Computed values

With r²SCAN, we obtain for a 180° wall with an (010) wall plane in the polar o-phase (Pca2_1) of Hf0.5Zr0.5O2 (with the tetragonal pattern reversed and the polar layers shifted by half a cell, cations ordered in planes that alternate along c, at -2% biaxial strain across the polar axis) (remark: not checked against measurements) a polarisation change across the wall, with oxygen remaining in its cation tetrahedron of 117.6 μC/cm².
Calculations on a 180° wall with an (100) wall plane in the polar o-phase (Pca2_1) of Hf0.75Ce0.25O2 (with the tetragonal pattern kept and the polar layers shifted by half a cell, cations ordered with one Ce in each 12-atom cell) with r²SCAN (remark: not checked against measurements) yield a polarisation change across the wall, with oxygen remaining in its cation tetrahedron of 92.6 μC/cm².
Calculations on a 180° wall with an (010) wall plane in the polar o-phase (Pca2_1) of ZrO2 (with the tetragonal pattern reversed and the polar layers shifted by half a cell, strained across the polar axis by 0% along a and +3% along b) with r2SCAN+rVV10 (remark: not checked against measurements) yield a polarisation change across the wall, with oxygen remaining in its cation tetrahedron of 97.5 μC/cm² and a domain-wall expansion (wall-normal) of 5 pm.
With GGA-PBEsol, we obtain for a 180° wall with an (010) wall plane in the polar o-phase (Pca2_1) of HfO2 (with the tetragonal pattern reversed and the polar layers shifted by half a cell, at -1% biaxial strain across the polar axis) (remark: not checked against measurements) a polarisation change across the wall, with oxygen remaining in its cation tetrahedron of 114.8 μC/cm².
Calculations on the 180° DW on (31-40) in wurtzite-type CuI (an IDB* with a kink every 3½ cells, whose step moves those kinks, at -3% biaxial strain across the polar axis) with r2SCAN+rVV10 (remark: not checked against measurements) yield a ΔP (across the wall) of 58.5 μC/cm².
Calculations on a 180° wall with an (100) wall plane in the polar o-phase (Pca2_1) of Zr0.75Hf0.25O2 (with the tetragonal pattern kept and the polar layers shifted by half a cell, cations ordered with one Hf in each 12-atom cell) with r²SCAN (remark: not checked against measurements) yield a polarisation change across the wall, with oxygen remaining in its cation tetrahedron of 103.6 μC/cm².